Calculated properties

CaNi2RuO6 (R3), neutral He interstitial, 40-atom cell / r2SCAN+rVV10 / DOS near EF (about ±0.4 eV) 0.244 states/eV per atom / spin polarisation near the Fermi level 10.63 % / net magnetic moment of the simulation cell (spin only) 23.96 μB / max. atomic spin moment ms 1.725 μB
Rh3 Ru4(0001) surface (P6₃/m), d_slab = 8.5 Å / HSE12 / DOS near EF (about ±0.2 eV) 0.711 states/eV per atom
ordered Y₂Si₁.₅Ge₁.₅ (Cm) / PBEsol / average volume per atom 20.3 A^3/atom
Cu8 Ir1 (I4/mmm) / PBEsol / calculated electronic band gap 0.00 eV